r2SCAN + T-matrix and Boltzmann transport run on aluminium nitride, tungsten at the aluminum position (WAl), charge +3, no free-carrier scattering, 1e20 defects/cm³ (remark: this method missed its lab check on dopants that give free carriers; the defect's scattering is probably a little low) finished: mean phonon-defect scattering rate from the force-constant change alone (2 THz) = 0.41 ns⁻¹, mean phonon-defect scattering rate from the force-constant change alone (3 THz) = 2.1 ns⁻¹, mean phonon-defect scattering rate from the force-constant change alone (4 THz) = 6.6 ns⁻¹, mean phonon-defect scattering rate from the force-constant change alone (6 THz) = 33 ns⁻¹, mean phonon-defect scattering rate from the force-constant change alone (8 THz) = 110 ns⁻¹, mean phonon-defect scattering rate from the force-constant change alone (12 THz) = 150 ns⁻¹
LDA run on AlN (wurtzite), Ca content 16.7% and Hf content 16.7% of cation sites, (0001) film at +2% biaxial strain, one quasi-random Al32Ca8Hf8N48 cell, single domain (remark: the same calculation in r2SCAN+rVV10 missed its lab check) finished: piezoelectric constant d33,f of a clamped film (along its normal) = 14.93 pm/V
HSE06-D3(BJ)//r2SCAN+rVV10 run on α-cristobalite SiO₂(101) surface with 4.9 NH₂/nm², reaction N-H* + SiH3(NiPr2) → N-SiH3* + HNiPr2 (first ligand exchange), 1.63 nm² cell (remark: r2SCAN+rVV10 missed its lab check on barriers; the surface is metastable, as it has a lower form) finished: activation barrier (from the adsorbed state) = 1.31 eV, transition-state energy (relative to the separated reactants) = 0.61 eV, reverse barrier (from the adsorbed products) = 1.28 eV, overall barrier (largest rise from any state to a later one, desorption included) = 1.31 eV
B2GP-PLYP-D3(BJ)//ωB97X-D3(BJ) run on gas-phase dissociative electron attachment e⁻ + Si(allyl)(OMe)3 → Si(allyl)(OMe)2 + OCH3⁻ (remark: not checked against measurements) finished: thermochemical threshold energy at 0 K = 3.64 eV